Relaxed structures from a DFT study of a free-standing (100) film of 8 cation layers cut from tetragonal (P42/nmc) HfO2; indexed on a 3.6 × 3.6 × 5.2 Å cell, with 3 HF taken up on each face per 37 Å² cell

They can include metastable forms, forms that only their symmetry keeps from distorting, and reference structures, such as a clean host or a free molecule. Many lattices were held, and may come from another functional. Learned potentials proposed many of the starting structures, and made any amorphous part.

A film (6 F, 6 H, 16 Hf and 32 O atoms), relaxed in r2SCAN+rVV10:
60
Lattice="5.1571 0 0 0 7.1306 0 0 0 30.7" pbc="T T F"
H 3.255 1.588 7.012
O 3.499 0.66 7.246
F 2.681 3.191 7.155
H 4.488 0.578 7.251
F 0.846 0.163 7.414
H 4.37 5.259 7.816
O 3.769 5.32 8.571
Hf 2.251 6.939 8.806
O 1.19 5.164 8.855
F 4.293 2.544 9.149
Hf 2.392 3.577 9.083
O 1.687 1.733 9.3
O 3.765 0.084 10.336
Hf 4.963 5.317 10.49
Hf 0.142 1.581 10.73
O 1.203 6.881 10.678
O 3.273 4.21 10.818
O 0.83 3.586 10.924
O 3.949 1.914 12.255
Hf 2.736 7.081 12.328
O 1.37 1.586 12.437
O 4.468 5.897 12.44
Hf 2.384 3.456 12.557
O 1.816 5.413 12.904
O 3.652 3.702 14.144
O 3.299 0.432 14.227
Hf 4.979 1.756 14.182
O 1.041 3.437 14.176
Hf 0.098 5.296 14.269
O 0.748 0.062 14.633
O 4.301 2.137 16.034
O 1.477 5.222 15.997
O 4.034 5.49 15.989
Hf 2.702 3.565 16.066
Hf 2.43 7.121 16.082
O 1.672 1.892 16.26
O 0.935 7.091 17.59
Hf 0.009 5.321 17.727
O 3.516 0.335 17.81
Hf 0.041 1.756 17.859
O 3.644 3.732 17.903
O 1.053 3.607 18.02
O 1.527 1.625 19.496
O 4.473 5.862 19.528
Hf 2.513 3.441 19.612
O 1.826 5.412 19.644
Hf 2.837 0.02 19.794
O 4.107 1.885 19.849
O 1.064 3.499 21.116
F 3.678 4.182 21.215
Hf 0.344 5.402 21.26
O 1.415 0.045 21.458
Hf 0.254 1.692 21.484
O 3.996 6.999 21.648
H 3.442 7.036 22.437
F 4.028 2.136 22.839
F 0.353 5.1 23.196
H 2.402 2.209 23.266
O 1.426 2.141 23.375
H 1.127 3.011 23.688
